| Crystal | Functional | Onset of strong absorption (10 per μm) [eV] | Reflectance at 589 nm [%] | Refractive index at 589 nm | Extinction coefficient at 589 nm | Refractive index at 193 nm | Extinction coefficient at 193 nm |
|---|---|---|---|---|---|---|---|
| 2H beta-CuCNS | SCAN+rVV10 | 3.295 | 17.52 | 2.440 | 0.000 | 1.617 | 0.721 |